GeBiSbTe4 (R3m, #160)
functional: rVV10
volume: 33.4 Å³ per atom

YScAlN3 (P3m1, #156), (11-20)-oriented surface, 9.5 Å thick
functional: SevenNet-0 (machine-learned potential)
surface energy: 1.54 J/m²

rocksalt SrO (Fm-3m, #225), (110)-oriented surface, 5.4 Å thick
functional: PBEsol
ionization potential: 2.88 eV

As2Sb2Se3Te3 (Cm, #8)
functional: PBE+D3(BJ)
lattice constant a: 6.970 Å
lattice constant b: 4.026 Å
lattice constant c: 19.11 Å
density: 6.322 g/cm³
mean distance to the nearest neighbour: 2.840 Å
mean distance from As to its 6 nearest neighbours: 2.792 Å